{"formula": "AlHg2CuTe4", "sg": "Pmn2_1", "xc": "r2SCAN+rVV10", "formation energy [eV per atom]": -0.27}